melt-quenched amorphous Hf–Al–La–O (21.4 at.% Hf, 9.3 at.% Al, 5 at.% La and 64.3 at.% O) / r2SCAN+rVV10 (remark: a learned potential made the glass) / material density: 7.679 g/cm^3 / E: 137 GPa / average number of nearest neighbors per cation: 6.02 / mean bond distance: 2.117 angstrom / energy of formation ΔEf: -3.63 eV atom⁻¹
amorphous Ge35As26S39 / r2SCAN with HSE06's shift (remark: a learned potential made the glass; this method failed a lab check: Tauc gap, between like materials) / calculated Tauc gap: 0.980 eV
amorphous Sn46In27Hf16Ga11 oxide / r2SCAN with HSE06's shift (remark: a learned potential made the glass) / refractive index at 633 nm: 2.048
amorphous Ti69Hf23Zr8 oxide / r²SCAN (remark: a learned potential made the glass) / ε(0): 30.4